Cu (copper) (Fm-3m), ordered substitutional alloy with Hf occupying 1/16 of the Cu sites, charge-neutral Cu15Hf supercell (Im-3m) under uniaxial tensile stress along [110]; DFT (r2SCAN); volume strain εV in tension at ε = 6% 1.1 %; volume strain εV in tension at ε = 6.8% 1.1 %; volume strain εV in tension at ε = 7.5% 1.1 %